- (001)-oriented SrRuO₃/P4mm-BaTiO₃/SrRuO₃ heterostructure with RuO₂-terminated electrodes under short-circuit boundary conditions, 17 cation planes thick, ending in BaO, at -3% biaxial strain, cubic perovskite SrRuO3 strained to fit the film, abrupt single-domain model, at the interface that the polarization points toward: r2SCAN+rVV10 (remark: not checked against measurements) d(outermost film cations–first electrode plane) 1.98 Å, buckling of the interfacial electrode plane 0.02 Å, Bader charge per unit area of the electrode half nearer the interface -2.21 e/nm², average Bader charge of the film's outermost O atoms -1.22 e, signed distance from the film's outermost cation plane to its outermost oxygen atom (outward positive) -0.18 Å
- a shorted capacitor of polar (Pca21) Hf0.5Zr0.5O2 (001) between W(110) electrodes, 8 cation planes thick, ordered alloy, bcc W strained to fit the film, abrupt single-domain model, polarization counted from cubic fluorite, with 1/2 H added for each outermost cation at its top interface, polarized toward the top interface, at the interface that the polarization points toward: r2SCAN+rVV10 (remark: not checked against measurements) d(outermost film cations–first electrode plane) 2.61 Å, buckling of the interfacial electrode plane 0.30 Å, Bader charge per unit area of the electrode half nearer the interface 1.41 e/nm², average Bader charge of the film's outermost H atoms -0.51 e, average Bader charge of the film's outermost O atoms -1.26 e, signed distance from the film's outermost cation plane to its outermost hydrogen atom (outward positive) 1.39 Å
- ferroelectric o-phase (Pca21) Hf₀.₅Zr₀.₅O₂ (001) layer between two grounded Mo (110) contacts, 8 cation planes thick, ordered alloy, bcc Mo strained to fit the film, abrupt single-domain model, polarization counted from cubic fluorite, with 1 O removed for each outermost cation at its top interface, polarized away from the top interface, at the interface that the polarization points away from: r2SCAN+rVV10 (remark: not checked against measurements) d(outermost film cations–first electrode plane) 2.60 Å, buckling of the interfacial electrode plane 0.13 Å, Bader charge per unit area of the electrode half nearer the interface -3.62 e/nm²
- polar tetragonal (P4mm) PbTiO₃(001) slab between the (001) faces of two short-circuited platinum electrodes, 17 cation planes thick, ending in PbO, at -3% biaxial strain, fcc Pt strained to fit the film, abrupt single-domain model, at the interface that the polarization points away from: r2SCAN+rVV10 (remark: not checked against measurements) d(outermost film cations–first electrode plane) 2.68 Å, buckling of the interfacial electrode plane 0.33 Å, Bader charge per unit area of the electrode half nearer the interface 1.08 e/nm², average Bader charge of the film's outermost O atoms -1.01 e, signed distance from the film's outermost cation plane to its outermost oxygen atom (outward positive) 0.55 Å